Relaxed structures from a DFT study of H at the Σ5 (310)[001] symmetric tilt grain boundary in fcc Al

They can include metastable forms and reference structures, such as a clean host or a free molecule. Learned potentials proposed many of the starting structures, and made any amorphous part.

A periodic cell (Al175H), relaxed in r2SCAN with the first 24 atoms held:
176
Lattice="7.9893 6.3161 0 -7.9893 6.3161 0 0 0 28.652" pbc="T T T"
Al -0.998 0.87 0
Al -2.996 2.927 0
Al 0.999 2.927 0
Al -4.993 7.186 0
Al -0.999 7.186 0
Al 2.996 7.186 0
Al -2.996 9.243 0
Al 0.999 9.243 0
Al -2.996 5.407 1.286
Al 0.999 5.407 1.286
Al 4.993 5.407 1.286
Al 0.999 11.723 1.286
Al -0.998 3.461 1.794
Al 2.996 3.46 1.794
Al -0.999 9.777 1.794
Al 2.996 9.777 1.794
Al -0.998 3.461 26.858
Al 2.996 3.46 26.858
Al -0.999 9.777 26.858
Al 2.996 9.777 26.858
Al -2.996 5.407 27.366
Al 0.999 5.407 27.366
Al 4.993 5.407 27.366
Al 0.999 11.723 27.366
Al 1 1.571 2.381
Al -2.996 7.888 2.385
Al 1.001 7.888 2.385
Al 4.996 7.888 2.385
Al -4.993 6.024 3.044
Al -0.997 6.023 3.043
Al 2.997 6.024 3.046
Al 6.993 6.02 3.049
Al -2.992 4.094 3.727
Al 1.005 4.096 3.729
Al 4.997 4.092 3.73
Al 1.001 10.411 3.729
Al -0.993 2.212 4.301
Al -4.99 8.526 4.308
Al -0.996 8.527 4.306
Al 3 8.53 4.308
Al -6.984 6.639 4.956
Al -2.989 6.639 4.956
Al 1.005 6.638 4.957
Al 4.999 6.638 4.958
Al -4.984 4.746 5.583
Al -0.991 4.744 5.584
Al 3.003 4.746 5.59
Al -0.991 11.055 5.597
Al -2.987 2.842 6.224
Al 1.009 2.844 6.222
Al -2.985 9.157 6.232
Al 1.005 9.157 6.229
Al -0.984 0.947 6.848
Al -0.986 7.258 6.849
Al -4.977 7.261 6.856
Al 3.005 7.259 6.859
Al -2.983 5.369 7.497
Al 1.008 5.367 7.496
Al 5.001 5.366 7.497
Al 1.014 11.682 7.497
Al -0.984 3.474 8.115
Al 3.008 3.471 8.117
Al -0.985 9.771 8.145
Al 3.013 9.79 8.116
Al 1.016 1.575 8.751
Al -2.971 7.88 8.773
Al 1.004 7.883 8.767
Al 5.008 7.891 8.756
Al -4.957 5.992 9.403
Al -0.984 5.994 9.397
Al 2.998 5.99 9.406
Al 7.007 5.997 9.376
Al -2.976 4.114 10.039
Al 1.017 4.111 10.04
Al 5.014 4.096 10.037
Al 1.013 10.416 10.029
Al -0.979 2.244 10.616
Al -4.975 8.53 10.603
Al 3.022 8.537 10.596
Al -0.98 8.493 10.7
Al -6.975 6.611 11.275
Al 0.981 6.624 11.33
Al 5.016 6.605 11.285
Al -2.919 6.616 11.374
Al -4.99 4.73 11.947
Al -0.98 11.049 11.942
Al 3.029 4.732 11.964
Al -0.981 4.8 11.998
Al -2.971 2.844 12.525
Al 1.02 2.858 12.531
Al -2.958 9.133 12.542
Al 1.012 9.149 12.537
Al -0.97 0.902 13.039
Al -4.988 7.212 13.034
Al 3.024 7.218 13.033
H -0.082 6.625 14.017
Al -0.97 3.389 14.324
Al 3.042 3.351 14.322
Al -3.039 5.389 14.28
Al 5.016 5.448 14.348
Al -0.977 9.743 14.31
Al 3.009 9.687 14.321
Al 1.108 5.377 14.368
Al 1.027 11.77 14.377
Al -1.013 7.209 15.365
Al -0.98 0.913 15.615
Al -4.972 7.213 15.611
Al 3.025 7.22 15.607
Al 1.023 2.839 16.119
Al -2.975 2.855 16.12
Al -2.959 9.137 16.097
Al 0.998 9.149 16.095
Al -4.977 4.735 16.694
Al 3.028 4.726 16.691
Al -0.979 4.763 16.676
Al -0.985 11.053 16.693
Al -2.961 6.608 17.328
Al 0.978 6.603 17.303
Al -6.975 6.595 17.359
Al 5.01 6.596 17.359
Al -0.983 2.219 18.041
Al -4.976 8.529 18.045
Al -0.991 8.51 17.994
Al 3.004 8.532 18.033
Al -2.983 4.104 18.608
Al 1.013 4.105 18.607
Al 5.007 4.096 18.613
Al 1.009 10.408 18.609
Al 2.998 5.989 19.247
Al -4.975 5.984 19.256
Al -0.988 5.986 19.255
Al 7.004 5.985 19.267
Al 1.017 1.565 19.895
Al -2.98 7.876 19.887
Al 1.006 7.878 19.877
Al 5.003 7.881 19.893
Al -0.988 3.467 20.53
Al 3.009 3.468 20.531
Al -0.987 9.773 20.518
Al 3.006 9.784 20.529
Al -2.986 5.366 21.153
Al 1.01 5.366 21.15
Al 5.001 5.363 21.151
Al 1.009 11.68 21.154
Al -0.993 0.941 21.802
Al -4.985 7.258 21.799
Al -0.993 7.258 21.798
Al 3 7.258 21.797
Al -2.99 2.839 22.426
Al 1.006 2.84 22.426
Al -2.99 9.158 22.423
Al 1.004 9.156 22.422
Al -4.99 4.742 23.064
Al -0.996 4.743 23.062
Al 2.999 4.743 23.063
Al -0.996 11.056 23.059
Al -6.987 6.636 23.694
Al -2.992 6.636 23.695
Al 1.004 6.637 23.694
Al 4.998 6.636 23.694
Al -0.995 2.208 24.347
Al -4.991 8.524 24.345
Al -0.995 8.525 24.345
Al 2.998 8.524 24.345
Al -2.993 4.092 24.924
Al 1.003 4.093 24.924
Al 4.997 4.092 24.923
Al 1.003 10.407 24.922
Al -4.992 6.02 25.606
Al -0.997 6.02 25.605
Al 2.999 6.021 25.607
Al 6.994 6.02 25.606
Al 1 1.569 26.268
Al -2.997 7.885 26.268
Al 1.002 7.885 26.268
Al 4.995 7.885 26.268

A slab (Al176H), relaxed in r2SCAN with the first 24 atoms held:
177
Lattice="7.9893 6.3161 0 -7.9893 6.3161 0 0 0 40.44" pbc="T T F"
Al -0.998 3.526 19.047
Al 2.997 3.526 19.047
Al -0.998 9.842 19.047
Al 2.997 9.842 19.047
Al -2.995 5.48 19.573
Al 0.999 5.48 19.573
Al 4.994 5.48 19.573
Al 0.999 11.796 19.573
Al -2.995 2.933 20.843
Al 0.999 2.933 20.843
Al -2.995 9.249 20.843
Al 0.999 9.249 20.843
Al -0.998 0.877 21.005
Al -4.992 7.193 21.005
Al -0.998 7.193 21.005
Al 2.997 7.193 21.005
Al -2.995 5.362 22.151
Al 0.999 5.362 22.151
Al 4.994 5.362 22.151
Al 0.999 11.678 22.151
Al -0.998 3.425 22.66
Al 2.997 3.425 22.66
Al -0.998 9.741 22.66
Al 2.997 9.741 22.66
Al -0.992 3.571 6.562
Al 3.003 3.572 6.558
Al -0.991 9.888 6.562
Al 3.003 9.887 6.56
Al -2.988 5.4 7.039
Al 1.008 5.401 7.039
Al 5.001 5.401 7.038
Al 1.008 11.717 7.039
Al -0.991 1.021 7.596
Al -4.986 7.338 7.593
Al -0.991 7.337 7.596
Al 3.004 7.337 7.595
Al -2.989 2.89 8.355
Al 1.008 2.89 8.353
Al -2.989 9.206 8.354
Al 1.007 9.206 8.355
Al -4.988 4.801 9.001
Al -0.994 4.801 9.002
Al 3.001 4.801 9
Al -0.993 11.117 9.001
Al -6.983 6.685 9.561
Al -2.99 6.685 9.562
Al 1.005 6.684 9.562
Al 4.999 6.685 9.562
Al -0.992 2.231 10.22
Al -4.987 8.547 10.22
Al -0.993 8.547 10.22
Al 3.002 8.547 10.221
Al -2.991 4.12 10.869
Al 1.004 4.12 10.869
Al 4.999 4.12 10.869
Al 1.004 10.437 10.869
Al -4.985 6.028 11.487
Al -0.991 6.027 11.488
Al 3.004 6.027 11.488
Al 6.999 6.027 11.487
Al 1.004 1.599 12.108
Al -2.991 7.914 12.109
Al 1.004 7.915 12.11
Al 4.999 7.915 12.109
Al -0.993 3.504 12.751
Al 3.002 3.504 12.751
Al -0.993 9.821 12.751
Al 3.002 9.82 12.752
Al -2.993 5.419 13.377
Al 1.002 5.419 13.377
Al 4.998 5.419 13.376
Al 1.003 11.736 13.376
Al -0.997 0.997 14.018
Al -4.993 7.313 14.018
Al -0.998 7.313 14.018
Al 2.997 7.313 14.019
Al -2.993 2.894 14.642
Al 1.002 2.894 14.641
Al -2.994 9.21 14.642
Al 1.001 9.211 14.642
Al -4.989 4.799 15.269
Al -0.994 4.798 15.268
Al 3.001 4.798 15.268
Al -0.994 11.114 15.267
Al -6.985 6.694 15.902
Al -2.992 6.693 15.903
Al 1.003 6.694 15.901
Al 4.999 6.694 15.901
Al -0.995 2.265 16.551
Al -4.99 8.581 16.552
Al -0.996 8.58 16.552
Al 2.999 8.58 16.552
Al -2.991 4.157 17.125
Al 1.002 4.157 17.124
Al 4.998 4.158 17.124
Al 1.002 10.474 17.125
Al -4.991 6.081 17.803
Al -0.996 6.081 17.802
Al 2.998 6.082 17.803
Al 6.992 6.081 17.801
Al 0.998 1.627 18.452
Al -2.996 7.942 18.453
Al 0.998 7.942 18.452
Al 4.995 7.942 18.451
Al 1 1.541 23.233
Al -2.994 7.857 23.233
Al 0.999 7.854 23.232
Al 4.997 7.854 23.232
Al -4.991 5.986 23.893
Al -0.997 5.988 23.89
Al 2.999 5.988 23.89
Al 6.994 5.987 23.89
Al -2.994 4.054 24.574
Al 1.001 4.052 24.575
Al 4.993 4.052 24.575
Al 1.001 10.37 24.575
Al -0.999 2.169 25.16
Al -4.992 8.485 25.162
Al -0.997 8.485 25.159
Al 2.997 8.486 25.156
Al -6.993 6.597 25.792
Al -2.996 6.596 25.793
Al 0.999 6.597 25.791
Al 4.991 6.597 25.79
Al -4.996 4.695 26.428
Al -1.001 4.696 26.422
Al 2.993 4.699 26.427
Al -1.002 11.012 26.422
Al -2.999 2.792 27.064
Al 0.998 2.796 27.063
Al -2.997 9.111 27.064
Al 1.001 9.107 27.064
Al -1 0.885 27.684
Al -4.992 7.197 27.689
Al -0.994 7.199 27.685
Al 2.997 7.204 27.691
Al -2.991 5.299 28.327
Al 0.998 5.3 28.332
Al 4.997 5.3 28.333
Al 0.997 11.615 28.327
Al 3.001 3.407 28.947
Al -0.999 3.405 28.952
Al -0.989 9.72 28.954
Al 3.001 9.713 28.962
Al 1.001 1.498 29.572
Al -2.996 7.813 29.572
Al 1.003 7.817 29.585
Al 4.991 7.818 29.585
Al -4.994 5.925 30.22
Al -0.997 5.928 30.221
Al 2.996 5.934 30.214
Al 6.989 5.929 30.222
Al -3.002 4.061 30.879
Al 0.991 4.056 30.869
Al 5 4.057 30.868
Al 1.006 10.377 30.877
Al -1.002 2.169 31.437
Al -4.993 8.482 31.433
Al -0.998 8.484 31.435
Al 2.996 8.504 31.488
Al -6.988 6.578 32.09
Al -2.994 6.578 32.089
Al 1.016 6.576 32.116
Al 4.98 6.576 32.117
Al -0.984 4.728 32.836
Al 2.995 4.681 32.775
Al -1.013 11.044 32.837
Al -4.992 4.706 32.866
Al -2.962 2.809 33.364
Al 0.996 2.77 33.397
Al -2.993 9.086 33.397
Al 0.965 9.125 33.361
Al -1.007 0.956 33.889
Al 2.997 7.187 33.94
Al -4.993 7.267 33.883
Al -0.99 7.273 33.888
H 2.984 7.075 35.526

A slab (Al176H), relaxed in r2SCAN with the first 24 atoms held:
177
Lattice="7.9893 6.3161 0 -7.9893 6.3161 0 0 0 40.44" pbc="T T F"
Al -0.998 3.526 19.047
Al 2.997 3.526 19.047
Al -0.998 9.842 19.047
Al 2.997 9.842 19.047
Al -2.995 5.48 19.573
Al 0.999 5.48 19.573
Al 4.994 5.48 19.573
Al 0.999 11.796 19.573
Al -2.995 2.933 20.843
Al 0.999 2.933 20.843
Al -2.995 9.249 20.843
Al 0.999 9.249 20.843
Al -0.998 0.877 21.005
Al -4.992 7.193 21.005
Al -0.998 7.193 21.005
Al 2.997 7.193 21.005
Al -2.995 5.362 22.151
Al 0.999 5.362 22.151
Al 4.994 5.362 22.151
Al 0.999 11.678 22.151
Al -0.998 3.425 22.66
Al 2.997 3.425 22.66
Al -0.998 9.741 22.66
Al 2.997 9.741 22.66
H -0.023 4.548 5.675
Al -1.047 3.533 6.606
Al 3.032 3.571 6.572
Al -0.992 9.886 6.561
Al 2.993 9.87 6.556
Al 1.001 5.379 6.989
Al 5.006 5.408 7.045
Al 1.008 11.711 7.037
Al -3.024 5.4 7.064
Al -0.995 1.01 7.582
Al -4.992 7.339 7.603
Al -0.983 7.332 7.594
Al 2.976 7.318 7.586
Al 1.008 2.895 8.348
Al -3.033 2.869 8.372
Al -2.988 9.201 8.353
Al 1.002 9.204 8.359
Al -4.997 4.796 9.002
Al -0.99 4.814 8.98
Al 3.008 4.805 9.014
Al -0.996 11.112 9.001
Al -6.986 6.683 9.554
Al -2.986 6.681 9.561
Al 1.01 6.683 9.564
Al 4.995 6.678 9.569
Al -0.999 2.236 10.203
Al -4.985 8.545 10.218
Al -0.992 8.544 10.226
Al 2.997 8.546 10.23
Al -2.996 4.126 10.871
Al 1.002 4.127 10.856
Al 4.995 4.116 10.872
Al 0.999 10.437 10.872
Al -4.99 6.027 11.488
Al -0.995 6.026 11.49
Al 3.004 6.029 11.499
Al 6.992 6.03 11.478
Al 1 1.603 12.097
Al -2.997 7.918 12.112
Al 1 7.911 12.111
Al 4.997 7.919 12.108
Al -0.996 3.508 12.741
Al 2.997 3.506 12.752
Al -0.993 9.822 12.752
Al 3.001 9.82 12.752
Al -2.996 5.419 13.381
Al 0.999 5.418 13.377
Al 4.997 5.418 13.376
Al 1 11.737 13.374
Al -1.001 1 14.01
Al -4.997 7.313 14.019
Al -0.999 7.311 14.016
Al 2.997 7.314 14.021
Al -2.994 2.895 14.643
Al 0.998 2.896 14.638
Al -2.996 9.21 14.641
Al 0.996 9.21 14.641
Al -4.99 4.798 15.269
Al -0.996 4.797 15.268
Al 3 4.797 15.269
Al -0.995 11.116 15.268
Al -6.986 6.695 15.9
Al -2.994 6.692 15.902
Al 1.001 6.692 15.9
Al 4.998 6.694 15.902
Al -0.996 2.264 16.55
Al -4.991 8.58 16.552
Al -0.997 8.58 16.551
Al 2.998 8.581 16.554
Al -2.992 4.156 17.126
Al 1.003 4.156 17.124
Al 4.996 4.158 17.125
Al 1 10.474 17.124
Al -4.993 6.08 17.802
Al -0.998 6.081 17.801
Al 2.997 6.08 17.803
Al 6.992 6.082 17.802
Al 0.999 1.627 18.452
Al -2.998 7.941 18.455
Al 0.997 7.942 18.453
Al 4.994 7.942 18.453
Al 1.001 1.539 23.233
Al -2.994 7.855 23.233
Al 1.001 7.856 23.233
Al 4.996 7.855 23.233
Al -4.99 5.988 23.892
Al -0.996 5.988 23.891
Al 2.998 5.988 23.891
Al 6.993 5.988 23.892
Al -2.994 4.053 24.575
Al 1.001 4.054 24.573
Al 4.996 4.053 24.573
Al 1 10.37 24.573
Al -0.997 2.17 25.159
Al -4.991 8.486 25.159
Al -0.997 8.487 25.158
Al 2.998 8.486 25.159
Al -6.991 6.597 25.792
Al -2.996 6.598 25.792
Al 0.999 6.597 25.791
Al 4.993 6.597 25.792
Al -4.995 4.697 26.426
Al -1.001 4.696 26.426
Al 2.994 4.697 26.426
Al -1.001 11.012 26.427
Al -2.996 2.793 27.064
Al 0.999 2.794 27.064
Al -2.995 9.11 27.065
Al 0.998 9.11 27.064
Al -0.996 0.883 27.69
Al -4.99 7.2 27.69
Al -0.996 7.199 27.689
Al 2.999 7.2 27.689
Al -2.993 5.299 28.33
Al 1.002 5.299 28.33
Al 4.997 5.299 28.331
Al 1.001 11.614 28.331
Al -0.993 3.406 28.953
Al 3.002 3.406 28.954
Al -0.993 9.723 28.954
Al 3.002 9.722 28.953
Al 1.002 1.5 29.577
Al -2.993 7.815 29.577
Al 1.002 7.815 29.576
Al 4.997 7.815 29.577
Al -4.991 5.929 30.222
Al -0.996 5.929 30.221
Al 2.999 5.929 30.221
Al 6.993 5.928 30.223
Al -2.994 4.063 30.881
Al 1.001 4.063 30.88
Al 4.997 4.064 30.882
Al 1.002 10.379 30.881
Al -0.996 2.179 31.444
Al -4.99 8.496 31.444
Al -0.996 8.495 31.444
Al 2.999 8.495 31.443
Al -6.985 6.584 32.09
Al -2.99 6.584 32.089
Al 1.004 6.583 32.089
Al 5 6.584 32.089
Al -4.99 4.714 32.847
Al -0.996 4.714 32.847
Al 2.999 4.714 32.846
Al -0.996 11.031 32.848
Al -2.993 2.776 33.403
Al 1.002 2.777 33.404
Al -2.991 9.092 33.404
Al 1.002 9.092 33.403
Al -0.994 0.948 33.888
Al -4.988 7.264 33.885
Al -0.995 7.263 33.888
Al 3 7.265 33.884

A slab (Al176H), relaxed in r2SCAN with the first 24 atoms held:
177
Lattice="7.9893 6.3161 0 -7.9893 6.3161 0 0 0 40.44" pbc="T T F"
Al -0.998 3.526 19.047
Al 2.997 3.526 19.047
Al -0.998 9.842 19.047
Al 2.997 9.842 19.047
Al -2.995 5.48 19.573
Al 0.999 5.48 19.573
Al 4.994 5.48 19.573
Al 0.999 11.796 19.573
Al -2.995 2.933 20.843
Al 0.999 2.933 20.843
Al -2.995 9.249 20.843
Al 0.999 9.249 20.843
Al -0.998 0.877 21.005
Al -4.992 7.193 21.005
Al -0.998 7.193 21.005
Al 2.997 7.193 21.005
Al -2.995 5.362 22.151
Al 0.999 5.362 22.151
Al 4.994 5.362 22.151
Al 0.999 11.678 22.151
Al -0.998 3.425 22.66
Al 2.997 3.425 22.66
Al -0.998 9.741 22.66
Al 2.997 9.741 22.66
H 0.047 6.628 6.28
Al -0.998 3.524 6.566
Al 2.99 3.575 6.558
Al -0.993 9.925 6.566
Al 3.01 9.874 6.564
Al -2.993 5.386 7.044
Al 1.01 5.382 7.031
Al 4.997 5.402 7.049
Al 1.025 11.72 7.045
Al -0.992 7.356 7.541
Al -0.986 1.008 7.61
Al -4.98 7.338 7.596
Al 3.038 7.339 7.63
Al -2.982 9.195 8.345
Al -2.977 2.894 8.371
Al 1.016 2.867 8.364
Al 1.005 9.21 8.354
Al -4.983 4.801 9.005
Al -0.985 4.813 8.979
Al 3.014 4.782 9.006
Al -0.993 11.115 9.011
Al 1.002 6.684 9.532
Al -6.98 6.68 9.571
Al -2.986 6.685 9.563
Al 5.007 6.683 9.57
Al -0.989 2.229 10.229
Al -4.98 8.536 10.236
Al 2.997 8.546 10.223
Al -0.999 8.551 10.225
Al -2.986 4.12 10.871
Al 1.004 4.12 10.859
Al 4.993 4.12 10.872
Al 1.008 10.435 10.874
Al -4.981 6.027 11.491
Al -0.988 6.029 11.475
Al 3 6.027 11.482
Al 7.003 6.027 11.495
Al 1.009 1.599 12.117
Al -2.992 7.915 12.117
Al 1.007 7.914 12.105
Al 4.998 7.912 12.114
Al -0.99 3.506 12.748
Al 3.002 3.505 12.754
Al -0.989 9.817 12.753
Al 3.008 9.821 12.752
Al -2.987 5.42 13.377
Al 1.004 5.42 13.367
Al 4.998 5.417 13.376
Al 1.005 11.734 13.381
Al -0.995 0.997 14.021
Al -4.99 7.311 14.022
Al -0.995 7.312 14.019
Al 2.999 7.313 14.02
Al -2.989 2.893 14.646
Al 1.003 2.894 14.64
Al -2.991 9.211 14.643
Al 1.002 9.207 14.639
Al -4.987 4.798 15.267
Al -0.992 4.799 15.267
Al 3.001 4.8 15.266
Al -0.993 11.114 15.27
Al -6.985 6.694 15.907
Al -2.99 6.694 15.903
Al 1.002 6.693 15.9
Al 5 6.692 15.904
Al -0.993 8.58 16.549
Al -0.994 2.264 16.554
Al -4.99 8.581 16.554
Al 2.999 8.582 16.55
Al -2.992 4.156 17.125
Al 1.004 4.159 17.123
Al 4.999 4.156 17.124
Al 1.004 10.473 17.125
Al -4.989 6.082 17.806
Al -0.996 6.081 17.803
Al 2.999 6.082 17.804
Al 6.994 6.082 17.805
Al 1 1.626 18.456
Al -2.995 7.941 18.452
Al 0.997 7.942 18.452
Al 4.994 7.943 18.453
Al 1.001 1.539 23.233
Al -2.994 7.855 23.233
Al 1 7.855 23.233
Al 4.996 7.855 23.233
Al -4.991 5.987 23.892
Al -0.996 5.987 23.891
Al 2.999 5.987 23.892
Al 6.993 5.987 23.89
Al -2.994 4.052 24.574
Al 1 4.052 24.573
Al 4.995 4.053 24.573
Al 1 10.369 24.573
Al -0.996 2.169 25.159
Al -4.992 8.485 25.159
Al -0.997 8.485 25.159
Al 2.997 8.485 25.16
Al -6.991 6.596 25.792
Al -2.997 6.596 25.791
Al 0.998 6.596 25.791
Al 4.993 6.596 25.792
Al -4.996 4.695 26.426
Al -1 4.694 26.425
Al 2.993 4.695 26.426
Al -1.001 11.011 26.426
Al -2.995 2.792 27.064
Al 0.999 2.792 27.065
Al -2.996 9.107 27.063
Al 0.998 9.108 27.064
Al -0.997 0.882 27.688
Al -4.991 7.197 27.689
Al -0.996 7.197 27.688
Al 2.999 7.198 27.689
Al -2.993 5.296 28.33
Al 1.002 5.296 28.33
Al 4.996 5.296 28.33
Al 1.002 11.613 28.33
Al -0.993 3.403 28.953
Al 3.002 3.404 28.953
Al -0.993 9.719 28.953
Al 3.001 9.72 28.954
Al 1.001 1.497 29.576
Al -2.994 7.812 29.576
Al 1.001 7.813 29.576
Al 4.995 7.813 29.576
Al -4.992 5.926 30.221
Al -0.997 5.925 30.221
Al 2.998 5.925 30.221
Al 6.993 5.926 30.221
Al -2.994 4.06 30.88
Al 1.001 4.06 30.88
Al 4.995 4.059 30.88
Al 1.001 10.376 30.881
Al -0.997 2.176 31.443
Al -4.992 8.492 31.443
Al -0.997 8.492 31.443
Al 2.997 8.492 31.444
Al -6.986 6.581 32.089
Al -2.991 6.58 32.089
Al 1.003 6.579 32.089
Al 4.997 6.58 32.089
Al -4.992 4.71 32.847
Al -0.998 4.71 32.847
Al 2.998 4.709 32.847
Al -0.996 11.026 32.845
Al -2.994 2.772 33.403
Al 1.001 2.773 33.402
Al -2.993 9.088 33.402
Al 1.001 9.088 33.403
Al -0.996 0.944 33.886
Al -4.99 7.26 33.886
Al -0.995 7.259 33.886
Al 2.999 7.259 33.886

A slab (Al175H), relaxed in r2SCAN with the first 24 atoms held:
176
Lattice="7.9893 6.3161 0 -7.9893 6.3161 0 0 0 40.44" pbc="T T F"
Al -0.998 3.526 19.047
Al 2.997 3.526 19.047
Al -0.998 9.842 19.047
Al 2.997 9.842 19.047
Al -2.995 5.48 19.573
Al 0.999 5.48 19.573
Al 4.994 5.48 19.573
Al 0.999 11.796 19.573
Al -2.995 2.933 20.843
Al 0.999 2.933 20.843
Al -2.995 9.249 20.843
Al 0.999 9.249 20.843
Al -0.998 0.877 21.005
Al -4.992 7.193 21.005
Al -0.998 7.193 21.005
Al 2.997 7.193 21.005
Al -2.995 5.362 22.151
Al 0.999 5.362 22.151
Al 4.994 5.362 22.151
Al 0.999 11.678 22.151
Al -0.998 3.425 22.66
Al 2.997 3.425 22.66
Al -0.998 9.741 22.66
Al 2.997 9.741 22.66
Al -0.99 3.567 6.56
Al 3.004 3.567 6.563
Al -0.991 9.882 6.56
Al 3.004 9.883 6.563
Al -2.986 5.396 7.041
Al 1.007 5.396 7.04
Al 5.003 5.396 7.041
Al 1.007 11.712 7.04
Al -0.989 1.017 7.596
Al -4.985 7.333 7.598
Al -0.99 7.333 7.596
Al 3.004 7.334 7.598
Al -2.986 2.886 8.354
Al 1.007 2.886 8.356
Al -2.987 9.201 8.355
Al 1.007 9.202 8.355
Al -4.988 4.798 9.003
Al -0.993 4.797 9.002
Al 3.002 4.798 9.002
Al -0.993 11.113 9.002
Al -6.984 6.681 9.563
Al -2.989 6.681 9.563
Al 1.005 6.682 9.563
Al 5.002 6.682 9.562
Al -0.992 2.228 10.221
Al -4.986 8.544 10.222
Al -0.992 8.544 10.222
Al 3.003 8.545 10.222
Al -2.99 4.117 10.87
Al 1.004 4.118 10.87
Al 4.999 4.118 10.87
Al 1.005 10.434 10.87
Al -4.985 6.025 11.488
Al -0.991 6.025 11.489
Al 3.005 6.024 11.487
Al 6.999 6.025 11.488
Al 1.004 1.595 12.11
Al -2.991 7.913 12.111
Al 1.004 7.913 12.111
Al 5 7.912 12.109
Al -0.993 3.502 12.751
Al 3.002 3.503 12.752
Al -0.993 9.819 12.752
Al 3.002 9.818 12.752
Al -2.992 5.417 13.377
Al 1.003 5.416 13.377
Al 4.998 5.417 13.377
Al 1.004 11.734 13.377
Al -0.997 0.995 14.018
Al -4.992 7.312 14.018
Al -0.998 7.311 14.019
Al 2.997 7.311 14.018
Al -2.993 2.892 14.642
Al 1.001 2.892 14.643
Al -2.994 9.209 14.642
Al 1.001 9.209 14.643
Al -4.989 4.797 15.268
Al -0.994 4.796 15.268
Al 3.001 4.797 15.267
Al -0.994 11.113 15.268
Al -6.986 6.692 15.902
Al -2.991 6.692 15.901
Al 1.004 6.692 15.902
Al 4.999 6.693 15.902
Al -0.996 2.263 16.553
Al -4.99 8.58 16.552
Al -0.996 8.579 16.552
Al 2.999 8.58 16.551
Al -2.992 4.156 17.125
Al 1.003 4.157 17.125
Al 4.997 4.157 17.125
Al 1.002 10.472 17.125
Al -4.992 6.081 17.802
Al -0.997 6.08 17.802
Al 2.998 6.08 17.801
Al 6.993 6.08 17.803
Al 0.999 1.625 18.453
Al -2.996 7.941 18.451
Al 1 7.941 18.451
Al 4.992 7.942 18.453
Al 1 1.54 23.232
Al -2.995 7.855 23.235
Al 1.003 7.855 23.234
Al 4.995 7.855 23.233
Al -4.992 5.988 23.889
Al -0.997 5.988 23.889
Al 2.997 5.987 23.889
Al 6.993 5.984 23.895
Al -2.994 4.053 24.575
Al 0.998 4.051 24.575
Al 4.997 4.051 24.577
Al 0.999 10.367 24.576
Al -0.997 2.167 25.158
Al -4.991 8.485 25.161
Al -0.999 8.482 25.158
Al 2.997 8.486 25.162
Al -6.991 6.593 25.791
Al -2.997 6.593 25.789
Al 0.997 6.597 25.787
Al 4.991 6.595 25.793
Al -4.994 4.693 26.42
Al -1.001 4.698 26.43
Al 2.991 4.693 26.424
Al -1 11.005 26.437
Al -2.994 2.79 27.069
Al 0.995 2.788 27.061
Al -2.988 9.098 27.071
Al 0.994 9.104 27.067
Al -0.995 0.875 27.687
Al -4.987 7.193 27.685
Al -0.998 7.198 27.69
Al 2.99 7.194 27.688
Al -2.998 5.298 28.341
Al 0.998 5.297 28.331
Al 4.993 5.294 28.325
Al 1.007 11.607 28.331
Al 2.993 3.403 28.936
Al 2.999 9.722 28.942
Al -0.995 3.407 28.953
Al -0.995 9.696 28.984
Al 1 1.483 29.56
Al -2.992 7.812 29.593
Al 0.986 7.812 29.58
Al 4.998 7.81 29.572
Al -4.97 5.933 30.233
Al -1.012 5.931 30.24
Al 2.983 5.932 30.226
Al 6.989 5.914 30.222
Al 1.023 4.04 30.852
Al -2.998 4.063 30.886
Al 4.989 4.062 30.858
Al 1.002 10.38 30.861
Al -0.992 2.149 31.425
Al -5.003 8.476 31.413
Al 3.009 8.488 31.415
Al -1.002 8.481 31.549
Al -6.987 6.571 32.09
Al 0.969 6.6 32.098
Al 4.99 6.564 32.092
Al -2.915 6.598 32.217
Al -0.976 4.638 32.772
Al -4.981 4.736 32.829
Al 2.96 4.728 32.822
Al -0.995 10.999 32.882
Al 1.052 9.133 33.337
Al -3.057 9.155 33.33
Al -3.018 2.729 33.392
Al 0.993 2.777 33.394
H -1.916 5.876 33.528
Al -0.999 0.936 33.874
Al -4.995 7.294 33.884
Al 2.952 7.265 33.881
